* infinite-layer CaCuO2, substitutional Ir on the Cu site, 1 of 8 replaced: DFT-HSE06 mean density of states in a window of roughly ±0.4 eV centred on EF 0.004 states/eV per atom, net spin magnetic moment per cell 2 μ_B, largest single-site spin moment (m_max) 0.665 μ_B
* RhAuCuZn [F-43m]: PET-OMAD-S (machine-learned potential) (remark: without LO-TO splitting) maximum zone-center phonon frequency (no LO-TO splitting) 204 cm⁻¹
* La5Ir2Zn5(100) slab [C2/m], 17.2 Å thick: BLYP computed band gap 0.0 eV
* PdPb2(100) slab [I4/mcm], 6.9 Å thick: rev-vdW-DF2 (remark: doubtful) electron work function 3.7 eV